Relaxed structures from a DFT study of N on O's site next to Zn on Al's site in Al2O3 (R-3c)

They can include metastable forms, forms that only their symmetry keeps from distorting, and reference structures, such as a clean host or a free molecule. Many lattices were held, and may come from another functional. Learned potentials proposed many of the starting structures, and made any amorphous part.

A supercell with the defect (75 Al, 1 N, 113 O and 1 Zn atoms, net moment 2 μB), relaxed in HSE06:
190
Lattice="4.7596 10.9917 -4.3321 7.1393 -9.6178 -4.3321 -11.8989 -1.374 -4.3321" pbc="T T T"
Al 0.012 0.002 -11.086
Al 0.012 -2.756 -10.606
Al -2.369 1.38 -10.602
Al 2.386 1.372 -10.591
O -0.931 -4.12 -9.766
O 1.653 -2.859 -9.751
O -0.688 -1.256 -9.786
O -3.304 0.004 -9.775
O 1.471 0.003 -9.751
O -0.712 1.269 -9.774
O -3.111 2.858 -9.755
O -3.115 -5.371 -9.747
O -3.129 -2.817 -9.715
O 4.034 -1.261 -9.743
O 6.22 0.001 -9.748
O 4.035 1.262 -9.749
O 1.654 2.848 -9.744
O -0.929 4.101 -9.743
O -3.119 5.37 -9.743
Al -4.766 -5.503 -8.9
Al -0.008 -5.487 -8.908
Al 2.382 -1.374 -8.903
Al 7.141 -1.374 -8.904
Al -2.281 -1.337 -8.942
Al 0.001 2.739 -8.902
Al -4.759 2.787 -8.908
Al 4.759 2.75 -8.912
Al -2.405 6.85 -8.889
Al -4.793 0.105 -8.519
Al -4.758 -8.251 -8.428
Al -2.396 -4.119 -8.422
Al 2.375 -4.119 -8.42
Al 0.018 0.014 -8.433
Al 4.759 -0.001 -8.424
Al 9.524 0.001 -8.433
Al -2.376 4.113 -8.417
Al 2.375 4.107 -8.422
Al -4.757 8.248 -8.424
O -1.658 -2.636 -7.654
O -1.667 -0.069 -7.683
O -3.829 -9.62 -7.591
O -6.412 -8.357 -7.589
O -1.649 -8.356 -7.582
O -4.031 -6.777 -7.578
O 0.724 -6.751 -7.583
O -6.223 -5.513 -7.583
O -1.466 -5.495 -7.585
O 3.299 -5.489 -7.578
O -4.043 -4.274 -7.567
O 0.717 -4.225 -7.587
O 5.491 -4.233 -7.577
O -6.425 -2.657 -7.561
O 3.114 -2.634 -7.584
O 7.872 -2.631 -7.569
N -4.051 -1.429 -7.589
O 0.925 -1.37 -7.59
O 5.685 -1.37 -7.576
O 10.439 -1.372 -7.582
O -6.401 -0.103 -7.593
O 3.114 -0.113 -7.579
O 7.871 -0.112 -7.591
O -4.04 1.506 -7.602
O 0.735 1.483 -7.58
O 5.491 1.487 -7.587
O 10.252 1.486 -7.591
O -1.458 2.741 -7.581
O 3.304 2.742 -7.581
O -6.221 2.754 -7.586
O 8.064 2.751 -7.597
O -4.035 4.018 -7.586
O 0.726 3.999 -7.575
O 5.484 4.012 -7.587
O -6.41 5.608 -7.586
O -1.66 5.595 -7.564
O 3.106 5.597 -7.579
O -3.84 6.87 -7.578
O -6.405 8.131 -7.594
O -1.653 8.122 -7.567
O -4.025 9.73 -7.581
O 0.914 6.843 -7.535
Al -2.386 1.346 -6.755
Al 7.149 1.376 -6.783
Al -7.15 -6.876 -6.739
Al -2.376 -6.875 -6.737
Al 2.375 -6.863 -6.74
Al -0.02 -2.73 -6.741
Al 4.761 -2.748 -6.736
Al 9.525 -2.749 -6.741
Al -7.14 1.382 -6.736
Al 2.384 1.368 -6.733
Al -4.759 5.497 -6.735
Al -0.007 5.475 -6.72
Al 4.757 5.498 -6.742
Al -2.378 9.618 -6.736
Al -4.817 -2.885 -6.632
Al 2.384 -9.612 -6.258
Al -0.005 -5.487 -6.262
Al 4.761 -5.498 -6.26
Al -7.139 -1.376 -6.254
Al 2.38 -1.383 -6.253
Al 7.137 -1.369 -6.255
Al -0.007 2.737 -6.256
Al -9.524 2.751 -6.256
Al -4.757 2.752 -6.254
Al 4.752 2.755 -6.269
Al 7.137 6.873 -6.263
Al -4.762 -5.548 -6.249
Al -2.379 6.867 -6.245
Al 2.371 6.865 -6.248
Zn -2.362 -1.411 -6.051
O 4.034 -9.73 -5.419
O 1.648 -8.132 -5.414
O 6.413 -8.136 -5.422
O -0.922 -6.871 -5.419
O 3.837 -6.866 -5.417
O -3.114 -5.64 -5.404
O 1.648 -5.61 -5.418
O 6.412 -5.612 -5.417
O -5.537 -4.079 -5.393
O -0.742 -4.008 -5.424
O 4.04 -4.014 -5.413
O -3.403 -2.888 -5.351
O -8.062 -2.75 -5.407
O 1.493 -2.774 -5.421
O 6.22 -2.745 -5.409
O -10.241 -1.482 -5.412
O -5.5 -1.503 -5.399
O -0.577 -1.501 -5.377
O 4.037 -1.487 -5.412
O -7.866 0.114 -5.419
O 1.674 0.116 -5.409
O 6.406 0.127 -5.423
O -3.185 0.217 -5.413
O -10.44 1.374 -5.416
O -5.698 1.384 -5.416
O -0.926 1.358 -5.425
O 3.849 1.379 -5.413
O -7.877 2.642 -5.415
O 1.651 2.633 -5.413
O -3.109 2.668 -5.421
O 6.411 2.67 -5.443
O -5.494 4.238 -5.417
O -0.725 4.228 -5.408
O 4.028 4.235 -5.417
O -3.306 5.501 -5.41
O 1.458 5.49 -5.398
O 6.21 5.505 -5.421
O -0.732 6.754 -5.398
O 4.026 6.759 -5.416
O 1.651 8.356 -5.413
O 6.415 8.353 -5.413
O 3.838 9.616 -5.42
Al 4.76 -8.242 -4.583
Al -2.38 -4.157 -4.555
Al 2.387 -4.13 -4.578
Al -9.515 0.002 -4.575
Al -4.782 0.006 -4.568
Al 0.023 0.008 -4.566
Al 4.76 -0.005 -4.567
Al -2.382 4.128 -4.573
Al 2.379 4.117 -4.571
Al 4.764 8.245 -4.581
Al 2.375 -6.869 -4.099
Al 4.756 -2.758 -4.091
Al 0.022 -2.742 -4.09
Al -7.143 1.383 -4.092
Al -2.396 1.382 -4.103
Al 2.389 1.376 -4.091
Al 0.004 5.496 -4.081
Al 4.752 5.498 -4.093
Al -4.756 -2.774 -4.038
O 3.103 -5.388 -3.253
O 0.921 -4.124 -3.25
O -1.652 -2.864 -3.255
O -6.22 0.002 -3.251
O -1.459 -0.003 -3.264
O 0.734 1.264 -3.251
O -1.653 2.859 -3.251
O 3.112 -2.865 -3.243
O -4.028 -1.261 -3.249
O 0.749 -1.26 -3.222
O 3.313 0.003 -3.245
O -4.041 1.271 -3.234
O 3.111 2.861 -3.249
O 0.923 4.12 -3.242
O 3.106 5.383 -3.249
Al -2.374 -1.375 -2.413
Al 2.39 -1.375 -2.4
Al -0.002 2.745 -2.409
Al 0.009 -0.005 -1.927
